| Crystal | Symmetry | System | Functional | Remark | Result |
|---|---|---|---|---|---|
| indium gallium zinc oxide | P2/m | magnesium-for-zinc substitution neighboring a vacant zinc site, Ga and Zn ordered in rows, charge -1, spin 1/2, about C1 symmetry, nucleus: Ga with 4 O at 1.82 to 1.89 Å, 2.39 Å from the atom with the most spin | DFT-HSE06 | this charge is never the stable one; the isotropic part lacks core polarization | ⁶⁹Ga A-tensor eigenvalue of least magnitude -54.6 MHz; intermediate-magnitude principal value of the ⁶⁹Ga hyperfine tensor -57.2 MHz; largest-magnitude principal value of the ⁶⁹Ga hyperfine tensor -58.5 MHz |
| reaction Ir(acac)3* → Ir(acac)2* + acac* on Si-terminated IrSi(011) (axes b < a < c) | - | acac: acetylacetonate | RPBE//rev-vdW-DF2 | DFT didn't follow the whole path | ETS relative to the gas-phase reactant 2.14 eV |
| ZnO:Hf (P6_3mc, N_Hf = 8.8×10²⁰ cm⁻³, substitutional on 2.08% of the Zn sublattice) | - | periodically doped with neutral impurities, r2SCAN cell parameters from before doping, excluding SOC | DFT-r2SCAN | not checked against measurements | impurity scattering potential for electrons (rms matrix element times cell volume) at q = 0.60 Å⁻¹ and 1.05 eV from the conduction band edge 18 eV Å³ |
| single Zn atom on unsupported monolayer hexagonal BN with a six-atom ring hole passivated by 6 H, one per rim atom | - | at its final position after adsorption | r²SCAN+rVV10 | this method missed its lab check | magnitude of z relative to the sheet midplane 2.58 Å |
| baddeleyite-type hafnium dioxide | - | arsenic-for-oxygen substitution, O site type: 3 × Hf at mean 2.08 Å, spin polarization 0 μB at q = +1 and 1 μB at q = 0 | HISS | it has rearranged away from the named sites; a lower electronic state was found; one charge is never the lowest (negative U); the host also self-traps holes; such values missed their lab check | full width at half maximum of the emission band at 0 K for hole capture at charge 0 0.47 eV |
| SiCl4-adsorbed hydroxylated α-Al2O3 (0001) surface, 15.3 bridging OH groups/nm² | - | coverage 0.73 × 10¹⁴ cm⁻², molecular state | r²SCAN+rVV10 | - | minimum H-bond length, surface O-H···Cl (H···acceptor distance) 2.55 Å; maximum adsorption-induced Si–Cl bond length change 0.007 Å |
| reaction Ru(cyclo[C(CH(CH3)2)CHCHC(CH2)CHCH])* → Ru* + cyclo[C(CH(CH3)2)CHCHC(CH2)CHCH]* on Ru(0001) | - | - | harmonic transition-state theory on rev-vdW-DF2 | this method missed its lab check on barriers | log10 of the forward rate coefficient in s⁻¹ at 200 °C 9.4; log10 of the forward rate coefficient in s⁻¹ at 300 °C 10.0; log10 of the forward rate coefficient in s⁻¹ at 400 °C 10.4; log10 kb (s⁻¹ per site, unit coverages) at 300 °C 7.1 |
| the gas-phase dissociative ionization e⁻ + GaCl2I → GaCl2⁺ + I + 2 e⁻ | - | - | B2GP-PLYP-D3(BJ)//ωB97X-D3(BJ) | not checked against measurements | minimum energy thermochemically required for the reaction at 0 K 11.05 eV |
| gaseous Fe(iPr-fmd)2 | - | iPr-fmd: N,N'-diisopropylformamidinato | ωB97M-V//PBE0-D3(BJ) | - | multiplicity of the most stable spin state 5 |
| the gas-phase reaction Fe(C2Me2)(CO)4 → Fe(C2Me2)(CO)3 + CO | - | C2Me2: 2-butyne | a collision-limit estimate on PBE0-D3(BJ) | not checked against measurements | log10 of the upper limit to the high-pressure-limit rate constant (s⁻¹) at 200 °C 9.9; log10 of the upper limit to the high-pressure-limit rate constant (s⁻¹) at 300 °C 11.3; log10 of the upper limit to the high-pressure-limit rate constant (s⁻¹) at 400 °C 12.3 |
| cyclic C(CH)CHCHCHCH adsorbed on the Ir(111) surface | - | - | rev-vdW-DF2 | - | shortest C–Ir bond length between adsorbate and surface 2.00 Å; longest carbon-carbon bond length in the adsorbate 1.49 Å |
| transition state for the gas-phase abstraction reaction SiH2Cl2 + O → SiHCl2 + OH | - | along the triplet reaction path | ωB97X-D3(BJ) | - | r_Si–H (breaking bond) 1.57 Å; bond order (Mayer) of the Si–H bond undergoing cleavage 0.70; length of the forming O–H bond 1.40 Å; Mayer bond order (MBO) of the O–H bond being formed 0.30 |
| gas-phase dissociative electron attachment e⁻ + Hf(OEt)3 → Hf(OEt)2⁻ + OEt | - | - | B2GP-PLYP-D3(BJ)//ωB97X-D3(BJ) | not checked against measurements; a structure keeps a stray imaginary mode | minimum energy thermochemically required for the reaction at 0 K 4.81 eV |
| diffusion of As along the fcc Cu Σ5 (210)[001] symmetric tilt GB | - | - | DFT-PBEsol | the same calculation in r2SCAN missed its lab check | segregation energy referenced to the solute's lowest-energy site in bulk Cu (negative values favor segregation) -0.65 eV |
| interstitial Co impurity in hydrogenated silicon carbonitride dielectric (amorphous SiCN:H, [H] = 39 at.%) | - | lowest-energy site per supercell, averaged over supercells | PBEsol on r²SCAN geometries | not checked against measurements; the glass is a bond-switching model; charge or spin leaves the guest in some cells; this method may prefer other sites; inside a band | E(2+/3+) - E_VBM -1.17 eV |
| an O vacancy in a stack of monoclinic HfO2(010) between TiN(001) electrodes with 7.5 more O per nm² | - | 4.6 Å from the electrode's outer plane at interface 1, in the monoclinic HfO2, at a site bonded to 4 Hf, 9.4×10¹³ per cm² | LAK | one site in one model; only metastable here | formal charge state of the defect at the electrode's EF 1 e; Bader charge transfer from defect to electrode, in electrons gained by the electrode 0.38 |
| isolated system of one neutral magnesium atom and one neutral bismuth atom | - | unrestricted formalism, lowest electronic state obtained | scalar-relativistic LDA | unlike r2SCAN's | number of unpaired electrons (nα − nβ) at r = 2.6 Å 1 |
| adsorbate-free Mo(110) surface | - | ordered monolayer of the sulfonic acid C12H26O3S (R-SO3H → RSO3* + ½ H2, R = dodecyl), grafting density 3.58 molecules/nm², 1 per simulation cell | optB88-vdW on rev-vdW-DF2 geometries | not checked against measurements; noisy by about 0.05 eV | substrate work function before coating 4.85 eV |
| Ni-Al compound Ni2Al3 | P-3m1 | fluorine interstitial | RPBE + defect scattering theory | not checked against measurements | isotropic average of the dilute-limit defect resistivity per at.% 5.09 μΩ cm per at.% |
| gas-phase reaction Si(NHMe)(NMe2)3 → SiH(NMe2)3 + HN=CH2 | - | - | PBE0-D3(BJ) | not checked against measurements | ΔH_298K for the reaction 186.2 kJ mol⁻¹; entropy change of the reaction at 298 K and 1 bar 166 J/(mol K) |
| silicon carbodiimide nitride | Aea2 | gadolinium-for-silicon substitution | DFT-HSE06 | the carriers may be the host's own; a charge may not be stable; not checked against measurements | highest stable charge state 3 e |
| Σ = 25 [11-2] symmetrical tilt boundary with a (534) boundary plane in b.c.c. tantalum | - | - | DFT-r2SCAN | - | largest cavity radius, center to nearest nucleus 2.14 Å |
| O_i defect in amorphous Ga-Zn oxide, cation ratio Ga:Zn = 2:1 | - | site that forms a peroxide in charge state 0, with one O bonded to Ga at 1.94 and 1.96 Å and the other to Ga at 1.89 Å and Zn at 2.33 Å | HSE06 (relaxed in HSE06) | a learned potential made the glass; not checked against measurements, and a related check on crystals missed; one site in one model | E_CBM - E(-/0) 1.73 eV; E_CBM - E(2-/-) 1.70 eV; E(2-/0) - E_VBM 1.12 eV; E(-/0) - E_VBM 1.10 eV; E(2-/-) - E_VBM 1.13 eV |
| amorphous SiO2 with 4.1 OH/nm² | - | reaction aniline → NHPh* + H* (by N-H scission, opening one of the surface's Si-O bonds), A = 1.45 nm² per cell | rev-vdW-DF2//r²SCAN+rVV10 | not checked against measurements; one patch of a glass that a learned potential made; the slab has a lower form | reaction energy to the adsorbed products, relative to the separated reactants -0.35 eV |